Simulation summary

compound  system  functional  remark  core-level Al 2p3/2 binding-energy shift (relative to the substrate's own line) [eV]  initial-state part of the Al 2p3/2 shift (relative to the substrate's own line) [eV]  final-state (screening) part of the Al 2p3/2 shift (relative to the substrate's own line) [eV]
clean α-Al$_{2}$O$_{3}$(0001)  surface Al atom (bonded to 5 O; 0.6 Å below the adsorbate-free surface's top heavy atom) beside reacted Ta(NMe2)5 (split into C8H24N4Ta (on Al and O) and C2H6N (on Al)), adsorption density 0.73 nm⁻²  r2SCAN ΔSCF on r2SCAN+rVV10 geometries  its lab check passed, but had no case like this; other products may be lower  -0.52  -0.64  0.12